| Formula | Symmetry | Case | Functional | Remark | Result |
|---|---|---|---|---|---|
| InGaAl2AsP2Sb | Pm | 2 + 2 superlattice | PBEsol | doubtful: the gap is so narrow that the bands may be inverted | electron band mass 0.13 m0 |
| ZrS2 (zirconium disulphide) | - | two-dimensional crystal | LDA | - | IP 6.75 eV |
| L10 NiPd | - | 1 + 1 superlattice | PBEsol | - | D(E) averaged from about 0.4 eV below to about 0.4 eV above EF 1.495 states/eV per atom; spin polarization near EF -60.05 %; maximum site-projected spin moment 0.806 Bohr magnetons |
| BeBrCl | Pbam, orthorhombic | 1 + 1 superlattice | PET-OMat-S+D3(BJ) (machine-learned potential) | - | V/N 24.4 Å³/atom |
| ordered InSe0.5S0.5 | - | two-dimensional crystal, two layers, turned 180°, Se over a hollow | HSE06 | doubtful | IP 6.45 eV |
| GaSe | - | sheet, two layers, turned 180°, Se over Se | PBE+D3(BJ) | - | IP 5.57 eV |
| RbNaLi2Se4 | P-3m1, trigonal | 2 + 2 superlattice | PBEsol | - | electron band mass 0.53 m0 |
| Co3SiGe | P3m1, trigonal | 2 + 2 superlattice | PET-OMat-S (machine-learned potential) | - | V/N 12.4 Å³/atom |